First-principles data

monoclinic Al2 Ga1 N2 P1 (space group Cm), biaxially strained by -1.2% in the (100) plane; MS0; volume 13.2 Å³ per atom
rhombohedral ordered MgS0.8Se0.2 (space group R3m); r2SCAN; volume 23.4 Å³ per atom
Zr2NiGa3 (space group R-3m); PBEsol; volume 15.8 Å³ per atom
Al6P5As (space group C222); PBEsol; volume 20.9 Å³ per atom
rhombohedral N3 V1 W2 (space group R32); MS-PBEl; volume 9.7 Å³ per atom
cubic Hg1 Pb3 S4 (space group P-43m); r2SCAN; volume 33.2 Å³ per atom
rhombohedral As2 B2 Ba1 O7 (space group R32); PBEsol; volume 12.7 Å³ per atom
Sr4SbTe2Cl (space group I4/mmm), -2.4% biaxial strain in the (100) plane; SevenNet-0+D3(BJ) (machine-learned potential); volume 34.1 Å³ per atom